Computed values

## orthorhombic MnLiPO4 (Pna21, no. 33), ion: Li, by: vacancy
the learned potential PET-OMat (on structures that it relaxed and DFT didn't) results
Li vacancy migration barrier from a machine-learned potential: 0.51 eV
Li vacancy migration barrier for 3D diffusion (machine-learning potential): 0.90 eV